Computed values

r2SCAN with HSE06 band edges run on wurtzite InN (P63mc), interstitial Mn (remark: a lower state may be missing; a further charge may be stable; this method missed its lab check) finished: lowest stable net charge = 1 e
HSE06 hybrid DFT run on rhombohedral aluminum fluoride, Ar interstitial (Ar_i) (remark: a lower state may be missing; a further charge may be stable; this method missed its lab check) finished: lowest stable net charge = 0.00 e
HSE06 hybrid DFT run on silicon carbodiimide nitride (Aea2, no. 41), Fe-on-C substitution (Fe_C) (remark: the carriers may be the host's own; a charge may not be stable; this method missed its lab check) finished: lowest stable net charge = -3 e
r2SCAN+rVV10 with HSE06 band edges run on GaAlSb2 (P-4m2), W on Al's site, an ordered alloy (remark: a charge may not be stable) finished: lowest stable net charge = -1 e